Computed values

r2SCAN+rVV10 gives Cs2NaInBi2 [Ibam] a 11 component of the elastic stiffness tensor in Voigt notation of 33.2 GPa, a 12 component of the elastic stiffness tensor in Voigt notation of 11.2 GPa, a 13 component of the elastic stiffness tensor in Voigt notation of 4.4 GPa, a 22 component of the elastic stiffness tensor in Voigt notation of 27.2 GPa, a 23 component of the elastic stiffness tensor in Voigt notation of 11.1 GPa and a 33 component of the elastic stiffness tensor in Voigt notation of 36.3 GPa.

As measured, PuPO4 (P21/c) has a density of 7.55 g/cm³ (monoclinic). DFT-r2SCAN predicts that plutonium(III) phosphate [P2_1/c] has a shear modulus G of 58.4 GPa, an elastic modulus (E) of 151 GPa, a transverse contraction ratio of 0.29, a density ρ of 7.62 g/cm³, a bulk modulus under hydrostatic loading of 116 GPa and a universal elastic anisotropy (AU) of 0.51.

r2SCAN + SOC predicts that C4H5N3O5 [P-1] has a magnitude of the valence-band spin splitting of 0.00 meV, a linear-in-k valence-band spin-splitting parameter of 0.00 eV Å, a spin splitting of the conduction band of 0.00 meV and a spin-splitting parameter α of the conduction band of 0.00 eV Å.

DFT-r2SCAN gives AgCu3Se3 [R-3] an ε′(633 nm) of 0.62 and an imaginary part of the dielectric function at 633 nm of 1.9.

DFT-r2SCAN gives ScCo2Al [P4/mmm] an unscreened plasma energy of the conduction electrons of 3.46 eV, a lowest of the three principal unscreened plasma energies of 3.23 eV, a lowest plasmon frequency of 15.32 eV, a solar absorptance of an opaque sample of 50 %, a visible transmittance T_vis at a film thickness of 10 nm of 21 % and a width of the hyperbolic frequency range of 0.00 eV.

DFT-r2SCAN predicts that Ni4GaSn [Pmc2_1] has an ε″ (interband, 0.5 eV) of 92, an ε″ (interband, 0.75 eV) of 81, an ε″ (interband, 1 eV) of 44, an ε″ (interband, 1.25 eV) of 29, an ε″ (interband, 1.5 eV) of 24 and an ε″ (interband, 2 eV) of 15.

r2SCAN+rVV10 predicts that BaAg2BiAs [P4/nmm] has an EFG tensor eigenvalue Vzz for Ba of 3.80 ×10²¹ V/m², an electric field gradient asymmetry η at the barium nucleus of 0.00, a Ba NQCC (absolute value) of 21.7 MHz, a highest Ba NQR frequency of 10.8 MHz, an EFG tensor eigenvalue Vzz for Bi of -56.9 ×10²¹ V/m² and an electric field gradient asymmetry η at the bismuth nucleus of 0.00.

DFT-r2SCAN predicts that Ca5In2Sb [I4/mcm] has a product of resistivity and electron mean free path along the least favourable axis of 45.1 ×10⁻¹⁶ Ω m² and a current spin polarisation P of -56 %.

r2SCAN+rVV10 predicts that C8H23Cl2N3V [Cc] has a local magnetic moment on V of 0.76 μB.

DFT-r2SCAN gives PdPtZn [Pm] an ε″ (interband, 3 eV) of 11 and an ε″ (interband, 5 eV) of 5.7.

DFT-HSE06 gives CsScCrCl6 [C2] a maximum absolute local magnetic moment on Cr (atomic-sphere integration) of 3.45 μB.

DFT-r2SCAN gives SrCaPtAu [Amm2] a width of the hyperbolic frequency range of 0.00 eV and an average imaginary part of the interband relative permittivity (800–2500 nm) of 9.7.

DFT-r2SCAN predicts that CoPd3As2 [Ibam] has a cobalt 3d density of states at the Fermi energy per eV per cobalt atom of 0.72, a palladium 4d density of states at the Fermi energy per eV per palladium atom of 0.22, an arsenic 4s density of states at the Fermi energy per eV per arsenic atom of 0.049 and an arsenic 4p density of states at the Fermi energy per eV per arsenic atom of 0.32.

r2SCAN+rVV10 predicts that CsAgAl2Br8 [P-3] has an E_hull of 0.0 meV/atom, an atomization energy per atom of 3.26 eV per atom and a density ρ of 4.11 g/cm³.

DFT-r2SCAN predicts that LaRhPdSnAs [P4/nmm] has an ε′(633 nm) of -2.2 and an imaginary part of the dielectric function at 633 nm of 12.

r2SCAN + SOC predicts that BiInAl2S6 [C2/c] has a magnitude of the valence-band spin splitting of 0.00 meV, a linear-in-k valence-band spin-splitting parameter of 0.00 eV Å, a spin splitting of the conduction band of 0.00 meV and a spin-splitting parameter α of the conduction band of 0.00 eV Å.

r2SCAN+U predicts that Cu3AuF8 [P-1] has a nearest-neighbour bond length d(Cu–F) of 1.88 angstrom and a nearest-neighbour bond length d(Au–F) of 2.06 angstrom.

r2SCAN + SOC predicts that Cr2RhWO8 [Cmmm] has a mL(Cr) with spins along the c direction of -0.034 μB, a mL(Rh) with spins along the c direction of 0.019 μB, a Cr orbital magnetic moment (spin quantization axis along b) of -0.026 μB and a Rh orbital magnetic moment (spin quantization axis along b) of -0.014 μB.

DFT-r2SCAN gives TbNiAl2 [Cmcm] an ε″ (interband, 3 eV) of 11 and an ε″ (interband, 5 eV) of 9.1.

DFT-r2SCAN predicts that NbPd8Al2 [C2/m] has a bulk modulus B0 of 182 GPa.

DFT-r2SCAN gives HfPd8Al2 [Immm] a calculated electronic band gap of 0.00 eV.

r2SCAN+U gives YFeGe2O7 [C2/m] a 44 component of the elastic stiffness tensor in Voigt notation of 20.5 GPa, a 55 component of the elastic stiffness tensor in Voigt notation of 58.3 GPa, a 66 component of the elastic stiffness tensor in Voigt notation of 48.8 GPa, a 15 component of the elastic stiffness tensor in Voigt notation of -21.7 GPa, a 25 component of the elastic stiffness tensor in Voigt notation of -26.7 GPa and a 35 component of the elastic stiffness tensor in Voigt notation of -10.5 GPa.

r2SCAN+U shifted to the HSE06 gap gives Na2CrH2F8 [C2/m] a RI (long-wavelength limit) of 1.49, an ε∞ of 2.22, a refractive index at 589 nm of 1.51, a birefringence in the long-wavelength limit of 0.058, an optical birefringence at 589 nm of 0.070 and a Vd of 37.

r2SCAN+rVV10 gives RaTe2 [I4/mcm] an in-plane (ab) hole effective mass of 0.34 m0 and a hole mass parallel to the c-axis of 2.5 m0.

DFT-r2SCAN predicts that ordered HfGe0.5Si0.5 [P2_1/m] has a Hf 5d PDOS per atom integrated over occupied states of 3.3, an occupied Hf 5d band centre relative to EF of -2.75 eV, a Ge 4s PDOS per atom integrated over occupied states of 1.2, an occupied Ge 4s band centre relative to EF of -9.76 eV, a Ge 4p PDOS per atom integrated over occupied states of 2.9 and an occupied Ge 4p band centre relative to EF of -3.94 eV.

DFT-r2SCAN predicts that SrAu2Ge [Cmcm] has an average volume per atom of 22.0 Å^3/atom.

r2SCAN+rVV10 gives CsNaSiS3 [P-1] an average volume per atom of 27.3 Å^3/atom.

DFT-r2SCAN gives Sc2Zr4Ga3N3 [C2/c] a scandium 3d density of states at the Fermi energy per eV per scandium atom of 0.33, a zirconium 4d density of states at the Fermi energy per eV per zirconium atom of 0.41, a gallium 4s density of states at the Fermi energy per eV per gallium atom of 0.019, a gallium 4p density of states at the Fermi energy per eV per gallium atom of 0.14 and a nitrogen 2p density of states at the Fermi energy per eV per nitrogen atom of 0.027.

DFT-r2SCAN predicts that Ba3AgRu2O9 [P-3m1] has an average QTAIM charge of Ag of 0.90 e, an average QTAIM charge of Ba of 1.61 e, an average QTAIM charge of Ru of 2.09 e and an average QTAIM charge of O of -1.10 e.

DFT-r2SCAN gives La8Co3Ir2 [C2/m] a density of states at the Fermi level of 0.66 per eV per atom.

DFT-r2SCAN gives SrPdGa11 [C2/m] a dNN(Ga–Ga) of 2.60 angstrom, a nearest-neighbour bond length d(Pd–Ga) of 2.60 angstrom and a nearest-neighbour bond length d(Sr–Ga) of 3.34 angstrom.

r2SCAN + SOC predicts that Cu2Au2Se7 [P-1] has a magnitude of the valence-band spin splitting of 0.00 meV, a linear-in-k valence-band spin-splitting parameter of 0.00 eV Å, a spin splitting of the conduction band of 0.00 meV and a spin-splitting parameter α of the conduction band of 0.00 eV Å.